With SevenNet-l3i5 (machine-learned potential), we obtain for a Sn<sub>Ta</sub> center (site 3 of 3) in Ta<sub>5</sub>HfC<sub>6</sub> in C2/m, #12 (substituted fraction x = 1/15) an energy of substitution of 5.14 eV.